First-principles data

Q: What does r2SCAN+rVV10 give for HfO2:(In,Ta) in the polar Pca2₁ phase, on 6.25% and 6.25% of cation sites respectively (unstressed, one Hf28In2Ta2O64 SQS, uniform polarization inversion, SA-type oxygen displacement across the cation planes, Pbcm structure on the path)?
A: The average displacement of the anions with respect to the cations is 0.692 Å and the effective anion charge averaged over the switching path is -2.04 e.

Q: What does r2SCAN+rVV10 give for o-Hf0.5Zr0.5O2 (Pca2₁, polar) (-1% biaxially strained (111) film, disorder represented by a single Hf16Zr16O64 SQS, concerted polarization flip via Pbcm as the oxygens pass between cations from one side of their plane to the other)?
A: The average displacement of the anions with respect to the cations is 0.673 Å and the effective anion charge averaged over the switching path is -2.03 e.

Task: estimate the r2SCAN+rVV10 result for Hf0.5Zr0.5O2:Ca (Pca2₁, 3.12% cation-site substitution, 1.56% of O sites vacant for charge balance) ((001) film, -2% biaxial strain, Zr16Hf15CaO63 SQS cell, homogeneous polarization switching via the tetragonal phase).
Answer: average displacement of the anions with respect to the cations 0.555 Å and effective anion charge averaged over the switching path -2.04 e

Task: estimate the r2SCAN+rVV10 result for wurtzite-type AlN with lanthanum on 8.33% of the cation sites, filling adjoining basal planes sequentially (Al44La4N48 cell relaxed to zero stress, spatially uniform P reversal passing through the layered hexagonal configuration).
Answer: average displacement of the anions with respect to the cations 1.210 Å and effective anion charge averaged over the switching path -2.92 e

Task: estimate the r2SCAN+rVV10 result for polar orthorhombic (Pca21) HfO2 with Al on 6.25% of the cation sites and compensating vacancies on 1.56% of the O sites ((001) film at -2% biaxial strain, one quasi-random Hf30Al2O63 cell, uniform polarization reversal with the polar and spacer layers swapping roles).
Answer: average displacement of the anions with respect to the cations 0.514 Å and effective anion charge averaged over the switching path -2.02 e

Task: estimate the r2SCAN+rVV10 result for o-HfO2 (Pca2₁, polar) ((011) film, +3% biaxial strain, homogeneous switching with exchange of the polar and spacer layers).
Answer: average displacement of the anions with respect to the cations 0.496 Å and effective anion charge averaged over the switching path -1.89 e

Q: What does r2SCAN+rVV10 give for o-ZrO2 (Pca2₁, polar) ((001)-oriented film under +1% epitaxial (biaxial) strain, coherent polarization switching through the tetragonal phase)?
A: The average displacement of the anions with respect to the cations is 0.555 Å and the effective anion charge averaged over the switching path is -1.93 e.

Task: estimate the r2SCAN+rVV10 result for polar orthorhombic (Pca21) HfO2 with Si on 6.25% of the cation sites ((001) film at -2% biaxial strain, one quasi-random Hf30Si2O64 cell, uniform polarization reversal with the polar and spacer layers swapping roles).
Answer: average displacement of the anions with respect to the cations 0.508 Å and effective anion charge averaged over the switching path -1.98 e

Q: What does r2SCAN+rVV10 give for HfO2:Mg (Pca2₁, 3.12% cation-site substitution, 1.56% of O sites vacant for charge balance) (+1% biaxially strained (111) film, disorder represented by a single Hf31MgO63 SQS, concerted polarization flip via Pbcm as the oxygens pass between cations from one side of their plane to the other)?
A: The average displacement of the anions with respect to the cations is 0.718 Å and the effective anion charge averaged over the switching path is -2.02 e.

Q: What does r2SCAN+rVV10 give for HfO2:Ce (Pca2₁, Ce on 6.25% of cation sites) ((111) film, -2% biaxial strain, Hf30Ce2O64 SQS cell, homogeneous polarization switching via the tetragonal phase) (remark: the tetragonal structure is distorted)?
A: The average displacement of the anions with respect to the cations is 0.585 Å and the effective anion charge averaged over the switching path is -1.95 e.

Q: What does r2SCAN+rVV10 give for wurtzite AlN with In on 50% of the cation sites (stress-free, one quasi-random Al24In24N48 cell, uniform polarization reversal through the layered hexagonal structure)?
A: The average displacement of the anions with respect to the cations is 1.281 Å and the effective anion charge averaged over the switching path is -2.97 e.

Task: estimate the r2SCAN+rVV10 result for polar orthorhombic (Pca2_1) ZrO2, Gd on 6.25% of cation sites, Si on 3.12% of cation sites, compensating O vacancies on 1.56% of O sites (zero stress, single Zr29Gd2SiO63 SQS, homogeneous polarization switching via the tetragonal phase).
Answer: average displacement of the anions with respect to the cations 0.452 Å and effective anion charge averaged over the switching path -1.99 e

Task: estimate the r2SCAN+rVV10 result for Hf0.5Zr0.5O2:Ga (Pca2₁, 6.25% cation-site substitution, 1.56% of O sites vacant for charge balance) (zero stress, single Hf15Zr15Ga2O63 SQS, homogeneous polarization switching via the tetragonal phase) (remark: the tetragonal structure is distorted).
Answer: average displacement of the anions with respect to the cations 0.482 Å and effective anion charge averaged over the switching path -1.96 e

Q: What does r2SCAN+rVV10 give for Al0.75Sc0.25N (wurtzite), Si content 12.5% of cation sites, compensating cation vacancies 4.17% of cation sites (zero stress, one Al28Sc12Si6N48 SQS supercell, coherent switching path through the planar layered-hexagonal structure)?
A: The average displacement of the anions with respect to the cations is 1.048 Å and the effective anion charge averaged over the switching path is -3.02 e.

Q: What does r2SCAN+rVV10 give for polar orthorhombic (Pca21) ZrO2 with Ge on 6.25% of the cation sites, with the dopants filling adjacent cation planes in turn, normal to the polar phase's b axis (stress-free, Zr30Ge2O64 cell, uniform polarization reversal through the tetragonal structure)?
A: The average displacement of the anions with respect to the cations is 0.456 Å and the effective anion charge averaged over the switching path is -1.95 e.

Task: estimate the r2SCAN+rVV10 result for Hf0.5Zr0.5O2:Bi (Pca2₁, 12.5% cation-site substitution, 3.12% of O sites vacant for charge balance) (fully relaxed at zero stress, one Hf14Zr14Bi4O62 special quasirandom structure, uniform switching path that exchanges the polar and spacer layers).
Answer: average displacement of the anions with respect to the cations 0.462 Å and effective anion charge averaged over the switching path -1.92 e